Computed values

PBE, unrelaxed run on LaMoO₃ (#62) finished: mean altermagnetic splitting in PBE = 0.011 eV, largest altermagnetic splitting in PBE = 0.10 eV, largest site moment in PBE = 1.34 μB
PBE, unrelaxed run on CrMoBr₆ (#43) finished: mean altermagnetic splitting in PBE = 0.113 eV, largest altermagnetic splitting in PBE = 0.64 eV, largest site moment in PBE = 2.58 μB
PBE, unrelaxed run on Fe₂Ga₉ (#139) finished: mean altermagnetic splitting in PBE = 0.079 eV, largest altermagnetic splitting in PBE = 0.49 eV, spin polarisation of a current along its best direction in PBE = 14 %, largest site moment in PBE = 1.74 μB
PBE, unrelaxed run on LiRuO₂F₂ (#109) finished: mean altermagnetic splitting in PBE = 0.093 eV, largest altermagnetic splitting in PBE = 0.38 eV, spin polarisation of a current along its best direction in PBE = 72 %, largest site moment in PBE = 0.39 μB
PBE, unrelaxed run on LiFeF4 (I41md) finished: mean altermagnetic splitting in PBE = 0.098 eV, largest altermagnetic splitting in PBE = 0.54 eV, largest site moment in PBE = 3.79 μB
PBE, unrelaxed run on tetragonal spinel MgMn₂O₄ finished: mean altermagnetic splitting in PBE = 0.061 eV, largest altermagnetic splitting in PBE = 0.19 eV, largest site moment in PBE = 3.10 μB
PBE, unrelaxed run on MgMn₄Te₅ (#63) finished: mean altermagnetic splitting in PBE = 0.133 eV, largest altermagnetic splitting in PBE = 0.61 eV, largest site moment in PBE = 4.16 μB
PBE, unrelaxed run on KCu₂ClF₅ (#9) finished: mean altermagnetic splitting in PBE = 0.039 eV, largest altermagnetic splitting in PBE = 0.17 eV, spin polarisation of a current along its best direction in PBE = 32 %, largest site moment in PBE = 0.69 μB